Calculated properties

hexagonal GaN, Mg_Ga-Zn_Ga complex, charge -1, spin 1/2, about C1 symmetry, nucleus: Ga with 4 N at 1.93 to 1.95 Å, 3.64 Å from the atom with the most spin | PBEsol on HSE06 geometries (remark: the isotropic part lacks core polarization) | A_iso(⁶⁹Ga): -21.9 MHz | ⁶⁹Ga anisotropic hyperfine parameter b (A∥ = a + 2b): 0.53 MHz